Calculated properties

## monoclinic Ba2WO3F4 (space group Cc), P-on-O substitution (site 2 of 3), 1/12 substitution
WC results
remark: doubtful: it includes the strain energy of another functional's geometry
substitution energy E_sub: 6.50 eV

## wurtzite ZnO (space group P63mc), Co substituting for Zn, 1 in 24
r²SCAN+rVV10 results
total spin moment ms of the cell: 3.009 Bohr magnetons
maximum local spin moment: 2.506 Bohr magnetons

## monoclinic VIr2Te3Se3 (space group Cm)
SevenNet-0 (machine-learned potential) results
formation energy per atom: -0.33 eV per atom

## tetragonal La2AgCu (space group P4/mmm)
PET-OMAD-S (machine-learned potential) results
elastic modulus C44: 20.14 GPa
Poisson's ratio from the Hill-averaged bulk and shear moduli: 0.408
longitudinal sound velocity vl (polycrystalline): 3.145 km/s
polycrystalline transverse sound velocity: 1.238 km/s
Debye temperature from elastic wave velocities: 143.5 K

## (110) tetragonal Ga2SnTe surface (space group I-42d), 6.5 Å thick
HLE16 results
conduction band minimum below the vacuum level: 4.83 eV

## tetragonal sodium chromate (space group I-42m), neutral Cr-on-Na antisite, 28 atoms per supercell, pure elements as reference
PBEsol results
defect formation enthalpy ΔHf: 1.64 eV

## trigonal Mo2VSnS8 (space group P3m1), Bi-on-Mo substitution (site 1 of 2), 1/6 substitution
SOGGA results
remark: doubtful
total spin moment ms of the cell: 2.271 Bohr magnetons

## monoclinic ZrSnPtS6 (space group Cm), neutral vacancy on the Sn sublattice, 36 atoms per supercell, pure elements as reference
PET-OMat-S (machine-learned potential) results
remark: doubtful: it includes the strain energy of another functional's geometry
defect formation enthalpy ΔHf: 3.39 eV

## (100) tetragonal SrTe3 surface (space group P-421m), 15.5 Å thick
HISS results
ionization potential: 5.66 eV

## Zr6Fe7 (space group R-3m), (10-11) surface, 4.2 Å film
PBEsol results
specific surface energy: 2.40 J/m^2

## (010) monoclinic NbRh surface (space group P21/m), 9.1 Å thick
HSE03 results
calculated energy band gap: 0.00 eV
experimental value: bulk NbRh (phase not stated): band gap 0 eV (a metal, no gap)

## monoclinic FeCo2 (space group C2/m)
r²SCAN results
magnetization M: 2.21 μB per atom

## (10-10) rhombohedral Sc4RuZnGa2 surface (space group R-3m), 6.7 Å thick
BEEF-vdW results
remark: doubtful: it includes the strain energy of another functional's geometry
specific surface energy: 1.53 J/m^2

## (11-20) trigonal Y3AsS2 surface (space group P-3m1), 7.9 Å thick
r²SCAN results
specific surface energy: 1.25 J/m^2

## trigonal Zr2N (space group P-3m1)
PBEsol results
average DOS within approximately ±0.4 eV of the Fermi level: 0.802 states/eV per atom

## HfPdGe (space group P63mc), neutral Hf vacancy, 36-atom cell, from the pure elements
TM results
remark: doubtful: it includes the strain energy of another functional's geometry
defect formation enthalpy ΔHf: 3.56 eV

## tetragonal Cu2ZnBr4 (space group P-42m)
PET-OMat-S+D3(BJ) (machine-learned potential) results
elastic modulus C44: 18.83 GPa
Poisson's ratio from the Hill-averaged bulk and shear moduli: 0.336
longitudinal sound velocity vl (polycrystalline): 3.049 km/s
polycrystalline transverse sound velocity: 1.514 km/s
Debye temperature from elastic wave velocities: 174.5 K

## Na4Zn2FeCuF12 (space group Cm)
SevenNet-0 (machine-learned potential) results
highest zone-center phonon frequency of the computed cell: 419.5 cm^-1

## rhombohedral Ag2CuAl2 (space group R3m)
EAM (force field) results
cell volume per atom: 16.0 Å³ per atom

## tetragonal RuRh3 (space group I4/mmm)
PBEsol results
average DOS within approximately ±0.2 eV of the Fermi level: 1.193 states/eV per atom
average Fermi velocity: 4.938 10⁵ m/s
G_VRH: 190.7 GPa
E_Hill: 474.7 GPa
elastic modulus C11: 499.2 GPa
elastic modulus C12: 217.2 GPa

## monoclinic In2Sn2BiSb (space group Pm)
HSE06 results
remark: doubtful: it includes the strain energy of another functional's geometry
mixing enthalpy with respect to P3m1 InSnSb and P3m1 InSnBi: 2.348 meV/atom

## zincblende boron phosphide, Fe-on-B substitution, 1/27 substitution
PBEsol results
total spin moment ms of the cell: 1 Bohr magnetons
maximum local spin moment: 0.577 Bohr magnetons

## orthorhombic W2S3Se (space group Imm2)
HISS+SOC results
calculated maximum gap around the Fermi energy: 1.348 eV
calculated energy gap between occupied and unoccupied states: 1.348 eV

## monoclinic Pb6Se2SBr6 (space group C2/m)
r²SCAN+rVV10 results
calculated energy band gap: 1.72 eV

## WC-type molybdenum monocarbide, Si-on-Mo substitution, 1/18 substitution
r²SCAN results
average DOS within approximately ±0.4 eV of the Fermi level: 0.279 states/eV per atom

## (001) monoclinic Y2Pt6Al surface (space group C2/m), 18.0 Å thick
HSE06 results
average DOS within approximately ±0.2 eV of the Fermi level: 0.360 states/eV per atom

## rhombohedral TaSi6C7 (space group R3m)
GFN1-xTB (tight binding) results
remark: doubtful: the average over energy may be far from the value at the Fermi level itself, and can even change the other way
average DOS within approximately ±0.4 eV of the Fermi level: 0.199 states/eV per atom

## TaNb2WS8 (space group P-6m2), P substituting for S (site 3 of 4), 1 in 32
r²SCAN+rVV10+SOC results
remark: doubtful: the cells may differ in a second way, such as a distortion that only some of them made, so their differences needn't come from the stated change
substitution energy E_sub: 2.17 eV

## (100) tetragonal MgAg2GeS4 surface (space group I-4), 5.6 Å thick
r²SCAN+rVV10 results
conduction band minimum below the vacuum level: 3.78 eV

## monoclinic SnGeO3 (space group P21/c), free-standing 2D crystal, 2 ML
r²SCAN+rVV10 results
conduction-band effective mass: 0.64 mₑ

## orthorhombic Zn3Ta2NbF18 (space group Immm)
PET-MAD-S 1.6 (machine-learned potential) results
formation energy per atom: -2.94 eV per atom

## (010) monoclinic Cs2TeO2F4 surface (space group C2/m), 6.3 Å thick
HSE06 results
ionization potential: 6.82 eV